SnInZn₂Pd₄ (P4/mmm, tetragonal); GAM; ΔHf -0.61 eV atom⁻¹
ordered ZnS₀.₅Se₀.₅ (P3m1, trigonal), +1% biaxial strain in (0001), no Poisson relaxation; HSE06; calculated lowest direct band-gap energy E_dir 2.629 eV
ScIn2N3 (P3m1), +1% biaxial strain in the (0001) plane; PET-MAD-S 1.6 (machine-learned potential); elastic strain energy 2.547 meV atom⁻¹; average in-plane stress (σxx + σyy)/2 (tensile > 0) 2.640 GPa
SnNi₅Sb (P4/mmm, tetragonal); HSE06; bulk modulus K 162 GPa
Hg₃Zn₃Se₅Te (P3m1, trigonal); GGA-PBEsol; V/N 26.4 Å³ per atom
HfTiSSe₃ (P3m1, trigonal); rVV10; bulk modulus K 37 GPa
Cd3HgZn2Te6 (Cm); r²SCAN; harmonic average of the effective mass of holes over crystal directions 0.191 m₀
SnGe3Si (Imm2); PET-OMAD-S (machine-learned potential); Voigt–Reuss–Hill shear modulus 30.96 GPa; polycrystalline Young's modulus (Hill) 79.49 GPa; polycrystalline Poisson's ratio ν (Hill average) 0.284; Vickers hardness HV from an empirical formula 4.675 GPa; isotropic aggregate VP 4.537 km s⁻¹; isotropic aggregate VS 2.493 km s⁻¹
Cd3SnTe4 (R-3m), on the lattice of Pb3SnTe4; BEEF-vdW; density of states within about 0.2 eV of the Fermi energy 0.243 states/eV per atom
chalcopyrite InCuSe₂; r²SCAN; ΔHf -0.56 eV atom⁻¹ [experiment: formation enthalpy = -200 kJ/mol, or -0.52 eV/atom]
Al₂PAsO₈ (Cmmm, orthorhombic), [001], [100] shear strain component = +1.2%; GGA-PBEsol; elastic strain energy 0.876 meV atom⁻¹; shearing stress (τ) 2.734 GPa
Cu₃K₃P₂ (R3̄m, rhombohedral); GGA-PBEsol; ΔHf -0.31 eV atom⁻¹
ordered Ga₀.₅Al₀.₅N (R3̄m, rhombohedral); LDA; calculated electronic band gap 2.20 eV
In4AlN5 (Imm2), +2.4% uniaxial strain along [010]; GGA-PBEsol (remark: without LO-TO splitting); highest Γ-point phonon frequency 651 cm⁻¹
GaIn₅P₅As (P3m1, trigonal); PET-OMat-S (machine-learned potential); Voigt–Reuss–Hill shear modulus 31.25 GPa; polycrystalline Young's modulus (Hill) 79.49 GPa; elastic stiffness coefficient c11 104.4 GPa; elastic stiffness coefficient c12 37.05 GPa; elastic stiffness coefficient c13 30.48 GPa; elastic stiffness coefficient c33 117.9 GPa
InPt₂Ti₂Sb (I4̄2d, tetragonal); PET-MAD-S 1.6+D3(BJ) (machine-learned potential); ΔHf -0.85 eV atom⁻¹